Simulation summary

(010) IrOs2 surface (Cmcm, #63) by PET-MAD, on structures that it relaxed and DFT didn't (remark: on (010)) => E_a(H2(g) dissociative adsorption, MLIP//MLIP) 0.00 eV
(112) Ga3ZnNd surface (I4mm, #107) by PET-MAD, on structures that it relaxed and DFT didn't (remark: on the Zn side of (112), next to Ga, Nd and Zn) => E_a(H2(g) dissociative adsorption, MLIP//MLIP) 0.55 eV, MLIP activation barrier E_a for dissociation of adsorbed H2 at MLIP-optimized geometries 0.64 eV, transition-state energy for H2 dissociation (MLIP energies and geometries) 0.55 eV, MLIP energy of adjacent coadsorbed H2 fragments (MLIP-relaxed structures) -0.04 eV
(010) YGe3 surface (Cmcm, #63) by PET-MAD, on structures that it relaxed and DFT didn't (remark: on the Y side of (010), next to Y) => E_a(H2(g) dissociative adsorption, MLIP//MLIP) 0.31 eV, MLIP activation barrier E_a for dissociation of adsorbed H2 at MLIP-optimized geometries 0.40 eV, transition-state energy for H2 dissociation (MLIP energies and geometries) 0.31 eV, MLIP energy of adjacent coadsorbed H2 fragments (MLIP-relaxed structures) -0.99 eV
(101) Cu2Sr5O8 surface (I4/mmm, #139) by PET-MAD, on structures that it relaxed and DFT didn't (remark: on (101), nearest to Cu and O) => E_a(H2(g) dissociative adsorption, MLIP//MLIP) 0.687 eV, MLIP activation barrier E_a for dissociation of adsorbed H2 at MLIP-optimized geometries 0.77 eV, transition-state energy for H2 dissociation (MLIP energies and geometries) 0.69 eV
CeTc4P2 (Cmmm), (010) surface by PET-MAD, on structures that it relaxed and DFT didn't (remark: on (010), next to Ce and P) => E_a(H2(g) dissociative adsorption, MLIP//MLIP) 0.641 eV, transition-state energy for H2 dissociation (MLIP energies and geometries) 0.64 eV, MLIP energy of adjacent coadsorbed H2 fragments (MLIP-relaxed structures) 0.46 eV
TaW3B4 (Pmm2), (111) surface by PET-MAD, on structures that it relaxed and DFT didn't (remark: on the WB side of (111), with the saddle 0.48 eV below the gas) => E_a(H2(g) dissociative adsorption, MLIP//MLIP) 0.00 eV
(10-11) In4AuPt2 surface (R-3m, #166) by PET-MAD, on structures that it relaxed and DFT didn't (remark: on (10−11), next to Pt) => E_a(H2(g) dissociative adsorption, MLIP//MLIP) 0.346 eV, transition-state energy for H2 dissociation (MLIP energies and geometries) 0.35 eV
(110) AuK3Si4 surface (Pmmn, #59) by PET-MAD, on structures that it relaxed and DFT didn't (remark: on (110), nearest to K and Si) => E_a(H2(g) dissociative adsorption, MLIP//MLIP) 1.11 eV, transition-state energy for H2 dissociation (MLIP energies and geometries) 1.11 eV, MLIP energy of adjacent coadsorbed H2 fragments (MLIP-relaxed structures) 1.10 eV